Simulation summary

We ran r2SCAN+rVV10 on the (010) surface of ZrCoGa2 (Cmcm) (9.4 Å film) and found that its density of states N(E) averaged over approximately EF ± 0.2 eV is 0.750 states/eV per atom. We ran PBEsol on MgRuGa (I4mm) and found that its density of states N(E) averaged over approximately EF ± 0.2 eV is 0.510 states/eV per atom, its ⟨vF⟩ is 3.935 10⁵ m/s, its Hill-averaged shear modulus GH is 61.83 GPa, its Young's modulus (Voigt–Reuss–Hill average) is 152.3 GPa, its elastic stiffness constant C11 is 194.4 GPa and its elastic stiffness constant C12 is 93.40 GPa. We ran HSE06 on a sheet of VMn3Te8 (R-3m) (2 layers) and found that its density of states N(E) averaged over approximately EF ± 0.2 eV is 0.284 states/eV per atom, its spin polarization around the Fermi energy is 61.07 % and its largest single-site spin moment (m_max) is 3.951 μB. We ran PBEsol on a (100) slab of Pd5Au2Sb (I4/mmm, no. 139) (film thickness 6.1 Å) and found that its density of states N(E) averaged over approximately EF ± 0.2 eV is 0.602 states/eV per atom. When a (100) thin film of LaCoNiAs2 (approx. thickness 8 Å, Nd instead of the outermost La) is calculated with PBEsol (remark: doubtful), the density of states N(E) averaged over approximately EF ± 0.2 eV is 1.216 states/eV per atom and the spin polarization around the Fermi energy is 30.24 %. When the (110) surface of V3PdCu (I4mm) (8.5 Å film) is calculated with optB86b-vdW, the density of states N(E) averaged over approximately EF ± 0.2 eV is 1.038 states/eV per atom. When a (001) slab of Zr8Si (I4/mmm, no. 139) (film thickness 8.4 Å) is calculated with r²SCAN, the density of states N(E) averaged over approximately EF ± 0.2 eV is 1.302 states/eV per atom. We ran PBEsol on a (11-20) slab of diyttrium carbide (P-3m1, no. 164) (film thickness 8.9 Å) and found that its density of states N(E) averaged over approximately EF ± 0.2 eV is 0.848 states/eV per atom. We ran PBEsol on a (10-10) slab of beta-diniobium carbide (film thickness 15.6 Å) and found that its density of states N(E) averaged over approximately EF ± 0.2 eV is 0.544 states/eV per atom. When a (001) film of VMo (about 12 Å thick ({100} on the underlying cubic axes)) is calculated with r²SCAN, the density of states N(E) averaged over approximately EF ± 0.2 eV is 1.191 states/eV per atom. When a (100) slab of Pt2Cu5Ge (Pbam, no. 55) (film thickness 10.5 Å) is calculated with r²SCAN, the density of states N(E) averaged over approximately EF ± 0.2 eV is 0.306 states/eV per atom. When the (010) surface of Ba8Au2P (C2/m) (9.9 Å film) is calculated with r2SCAN+D3(BJ)-ATM, the density of states N(E) averaged over approximately EF ± 0.2 eV is 1.067 states/eV per atom. When a (110) slab of Ag9Cu (C2/m, no. 12) (film thickness 11.2 Å) is calculated with HISS, the density of states N(E) averaged over approximately EF ± 0.2 eV is 0.246 states/eV per atom. We ran PBEsol on a (010) slab of C54 titanium digermanide (Fddd, no. 70) (film thickness 8.5 Å) and found that its density of states N(E) averaged over approximately EF ± 0.2 eV is 0.533 states/eV per atom. When a (010) slab of Y2Rh2Zn (C2/c, no. 15) (film thickness 10.6 Å) is calculated with SG4, the density of states N(E) averaged over approximately EF ± 0.2 eV is 0.601 states/eV per atom. When a (11-20) slab of TaRuGe (P-6m2, no. 187) (film thickness 10.6 Å) is calculated with r²SCAN, the density of states N(E) averaged over approximately EF ± 0.2 eV is 0.773 states/eV per atom.